First-principles data

| formula | symmetry | system | functional | remark | result |
|---|---|---|---|---|---|
| the gas-phase dissociation TeOCl⁻ → TeCl⁻ + O | - | - | ωB97M-V//ωB97X-D3(BJ) | not checked against measurements; a ground state's spin is unsure | energy of dissociation at 0 K 3.39 eV |
| SZn | F4̄3m, no. 216 | twin lamella three spacings thick on (111), for the two interfaces together | DFT (r2SCAN) | - | expansion normal to the fault plane 0.018 angstrom; change in electron potential energy across the fault in the direction of the cation face 0.021 eV |
| Al-doped polar orthorhombic HfO₂ (Pca2₁) with Al on 6.25% of cation sites and charge-compensating vacancies on 1.56% of O sites | - | biaxially strained (-1%) (111) film, single Hf₃₀Al₂O₆₃ SQS, coherent polarization reversal through the tetragonal structure | HSE06 on r2SCAN+rVV10 geometries | the tetragonal structure is distorted | computed E_gap (at the transition state) 5.49 eV |
| amorphous indium gallium zinc oxide with an atomic ratio of In:Ga:Zn = 1:3:6 | - | In atom (with a share of the trapped electrons; neighbours O at 2.09, 2.18, 2.32, 2.57 and 2.61 Å; nearest metal Zn at 2.78 Å; 1.91 Å from the defect) at an O vacancy (charge 0; the missing O was bonded to 1 In and 2 Zn; nearest metals Zn at 1.6 Å, Zn at 1.7 Å, In at 1.9 Å, Zn at 3.0 Å and Zn at 3.0 Å) | HSE06 on r2SCAN geometries | such values missed their lab check, which had only other elements; a learned potential made the glass | ¹¹⁵In quadrupolar coupling constant C_Q -334 MHz; asymmetry parameter η of the electric field gradient tensor 0.42 |
| a shorted capacitor of wurtzite GaN (0001) between Pt(111) electrodes | - | 8 cation planes thick, fcc Pt strained to fit the film, abrupt single-domain model, planes counted from the interface that the polarization points away from | r2SCAN+rVV10 | not checked against measurements | layer-resolved density of states at E_F for cation layer 1 0.026 per eV per cation; layer-resolved density of states at E_F for cation layer 2 0.0032 per eV per cation; layer-resolved density of states at E_F for cation layer 3 0.00054 per eV per cation; layer-resolved density of states at E_F for cation layer 4 0.00023 per eV per cation; layer-resolved density of states at E_F for cation layer 5 0.00054 per eV per cation; layer-resolved density of states at E_F for cation layer 6 0.0023 per eV per cation |
| an O vacancy holding two H in amorphous In-Ga-Zn oxide (In:Ga:Zn = 5:1:6) | - | Fermi level at the conduction band minimum, against ½O2 and ½H2 | DFT (r2SCAN) | a learned potential made the glass; not checked against measurements; some of its traps are shallow in r2SCAN, and may ionise in a larger cell | SD of E_form over sites (charge state 0) 0.28 eV |
| the reaction CH3C* → CH2C* + H* on Ir(211) | - | - | harmonic transition-state theory on rev-vdW-DF2 | this method missed its lab check on barriers | log10(k_1/s⁻¹), forward step, T = 200 °C 7.3; log10(k_1/s⁻¹), forward step, T = 300 °C 8.2; log10(k_1/s⁻¹), forward step, T = 400 °C 8.9; base-10 logarithm of the per-site reverse rate constant in s⁻¹ at 300 °C and unit coverages 6.3 |
| pair of neutral Ca and Sn atoms in vacuum | - | lowest-lying state found, central collision (b = 0), energy in the centre-of-mass frame | scalar-relativistic Hartree-Fock | not checked against measurements | distance of closest approach r_0 at E = 1 eV 2.373 angstrom; distance of closest approach r_0 at E = 3 eV 2.183 angstrom; distance of closest approach r_0 at E = 10 eV 1.831 angstrom; distance of closest approach r_0 at E = 30 eV 1.484 angstrom; distance of closest approach r_0 at E = 100 eV 1.141 angstrom; distance of closest approach r_0 at E = 300 eV 0.849 angstrom |